At the r2SCAN+rVV10 level, the etch step *RuO2F + *F → RuO2F2(g) (the Ru is an adatom, and takes F from the terrace) on Ru(0001) with 4.0 F/nm² on the terrace (cell area 1.01 nm²) (remark: not checked against measurements; the path was followed in a higher electronic state) shows a reaction energy (to the adsorbed products, before desorption) of 0.47 eV and a desorption energy of the gaseous product of 5.06 eV.

At the HSE06 on r2SCAN geometries level, an O atom (bonded to 1 In and 2 Zn; to 2 In and 2 Zn without the defect; 3.61 Å from the defect) at an O vacancy holding two H (charge 0; as two H on metals; the missing O was bonded to 2 In and 1 Ga; nearest metals Ga at 1.7 Å, In at 2.0 Å, In at 2.4 Å, Ga at 3.3 Å and Zn at 3.8 Å) in low-density amorphous structure of InGaZnO4 at 4.75 grams per cubic centimetre (remark: such values missed their lab check; a learned potential made the glass) shows a quadrupole coupling C_Q of ¹⁷O of 4.83 MHz.

At the PBEsol ΔSCF on r2SCAN+rVV10 geometries level, an O atom (in C9H24HfN3O3; bonded to O and C, and to Hf of the surface) of the adsorbed product of the step O-Hf(NEtMe)3* + O3 → O-Hf(NEtMe)2(NMeCHMe-OOOH)* (earlier: Hf(NEtMe)4 binds at O-H and loses NEtMe as HNEtMe) on HfO2(-111) (monoclinic, hydroxylated, 2.3 terminal OH nm⁻² + 2.3 bridging OH nm⁻²) (adsorption density 0.76 nm⁻²) (remark: its lab check passed, but had no case like this; the product may have lower forms; less sure, as electrons probably drifted into a level that the hole pulls down) shows a core-level O 1s binding energy (from the vacuum level of the adsorbate-free surface, calibrated to one measured line) of 538.28 eV and a core-level O 1s binding-energy shift (relative to the substrate's own line) of 2.93 eV.

According to CCSD(T)//ωB97X-D3(BJ), gaseous NiS (name: nickel monosulfide) (remark: not checked against measurements; a ground state's spin is unsure; spin-contaminated; not a one-electron transition, so may not be a spectrum's first strong band) has an anion vertical detachment energy of 1.74 eV.

According to DFT (r2SCAN), the gold–carbon complex (AuSi–CSi) in Si (charge +1, Cs but nearly C3v symmetry, atom: the defect's C, with 3 Si and 1 Au as neighbours) has a single-atom (Einstein) wavenumber (stiffest axis, with all other atoms held) of 597 cm-1, a single-atom (Einstein) wavenumber (middle axis, with all other atoms held) of 564 cm-1 and a single-atom (Einstein) wavenumber (softest axis, with all other atoms held) of 490 cm-1.

According to rev-vdW-DF2, Ti(C2H4)Cl3(a) → TiCl3(a) + C2H4(a) at the Al-terminated Al3Ti(110) surface (remark: this method puts whole depositions too far uphill) has a reaction energy (each species adsorbed separately) of 0.52 eV.

At the DFT (PBEsol) level, Ru6 on S-deficient monolayer MoS2 (freestanding, one S vacancy per 16 top S sites) (prior to any reaction with the substrate) (remark: the same calculation in r2SCAN+rVV10 missed its lab check; the flat form isn't level) shows an energy of the heaped or upright form less the flat-lying form of -1.23 eV.

According to DFT (PBEsol), YRh2Si2 (space group I4/mmm, tetragonal) (remark: not checked against measurements) has a squared Drude plasma energy (along a) of 13.8 eV² and a squared Drude plasma energy (along c) of 28.3 eV².